The S-vacancy pair (S_N–v_N) in wurtzite AlN (No. 186) (charge -2) was studied in r²SCAN (remark: such values missed their lab check), where its N 1s ΔBE (initial state, defective minus perfect crystal, 2-atom average at 2.7 Å from the defect center) equals -1.50 eV, its initial-state N 1s BE shift vs. pristine bulk (one atom, 3.4 Å from defect center) equals -0.99 eV, its initial-state N 1s BE shift vs. pristine bulk (one atom, 4.0 Å from defect center) equals -0.80 eV, its initial-state N 1s BE shift vs. pristine bulk (one atom, 4.1 Å from defect center) equals -1.06 eV, its initial-state N 1s BE shift vs. pristine bulk (one atom, 4.2 Å from defect center) equals -1.46 eV and its initial-state N 1s BE shift vs. pristine bulk (one atom, 4.3 Å from defect center) equals -1.39 eV.